DFT results

r2SCAN meta-GGA run on amorphous InGaZnO4, In atom (neighbours O at 2.05, 2.12, 2.16, 2.29 and 2.44 Å; nearest metal Ga at 2.98 Å; 2.03 Å from the defect) with the most spin in its sphere at an O vacancy (charge +1; the missing O was bonded to 2 In and 2 Ga; nearest metals In at 2.0 Å, Ga at 2.1 Å, Ga at 2.3 Å, In at 2.6 Å and Zn at 2.9 Å) (remark: a learned potential made the glass; it may ionize in a larger cell; this form is never the stable one in HSE06) finished: integrated s spin density within the atom's PAW sphere = 0.059 electrons, np↑ − np↓ within the atomic PAW sphere = 0.041 electrons, d component of the site-projected spin magnetisation (PAW sphere) = 0.011 electrons